Simulation summary

Q: What does r²SCAN+D3(BJ) give for AlB6N7 (Fmm2)?
A: The volume is 9 Å³ per atom.